Crystal; Space group; Case; Method; Remark; Result; measured
Ta₃Mo; P1̄; neutral Mo vacancy, 32-atom simulation cell, Ta-rich chemical potentials; r2SCAN+SOC; doubtful: it includes the strain energy of another functional's geometry; defect formation energy 3.55 eV; -
Sr₄HfO₆; R3̄c; neutral H interstitial, supercell size: 44 atoms; r2SCAN+D3(BJ); -; maximum local spin moment 0.041 μB; -
Nb₃Au; P4/mmm; (1 1 0) surface, slab thickness = 11.9 Å; HISS; -; calculated band gap E_g 0.00 eV; bulk Nb3Au (A15, Pm-3n): band gap 0 eV (a metal, no gap)
AlGa₇C₆; Pm; -; DFT (PBEsol); doubtful: it relaxed to a cell whose proportions differ from the given one's by over 8%; "photon energy at which the absorption coefficient reaches 10 μm⁻¹ 2.439 eV; R at 589 nm 34.84 %; real refractive index (589 nm) 3.867; extinction coefficient at 589 nm 0.221; real refractive index (193 nm) 2.340; extinction coefficient at 193 nm 2.649"; -
Pd₄P; I4₁/a; (1 1 0) surface, slab thickness = 7.2 Å; r2SCAN meta-GGA; -; electronic density of states near the Fermi level (within about 0.2 eV) 0.477 states/eV per atom; -
MgHg₂SSe₂; P1; -; r2SCAN meta-GGA; -; cell volume per atom 27.2 A^3/atom; -
YTaO₄; I4₁md; -; rMS-RPBEl; -; electron effective mass 1.05 m0; -
Ba₂CuSi₂O₇; P4̄2₁m; -; DFT (PBEsol); -; bulk modulus B 91 GPa; -
Na₂MnSnSe₄; P4̄; neutral Na-on-Mn antisite, supercell size: 32 atoms; DFT-LDA; -; "cell spin magnetic moment 4 μB; maximum local spin moment 4.588 μB"; -
Ca₅Si₂Bi; Fmmm; -; r2SCAN meta-GGA; -; electronic density of states near the Fermi level (within about 0.4 eV) 0.293 states/eV per atom; -
Y₃Co₂Ni; P4/mmm; (1 1 0) surface, slab thickness = 9.4 Å; r2SCAN meta-GGA; -; "electronic density of states near the Fermi level (within about 0.2 eV) 0.648 states/eV per atom; spin polarization near the Fermi level -8.43 %; maximum local spin moment 1.545 μB"; -
Mo3Pt2N; P4132; -; r2SCAN meta-GGA; -; "a-axis length 6.853 angstrom; density 14.28 g/cm³; mean nearest-neighbour distance 2.303 angstrom; minimum atomic pair distance r_min 2.155 angstrom"; -